According to TASK, C_Si near the 4H-SiC(1-100)/SiO2 interface (4-fold C-coordinated site in 4H-SiC, 2.0 Å away from interface 1) (remark: one site in one model; one charge is only metastable; the same calculation in HSE06 missed its lab check) has a Fermi level above the 4H-SiC VBM at which charge states -1 and -2 have equal formation energy of 3.25 eV.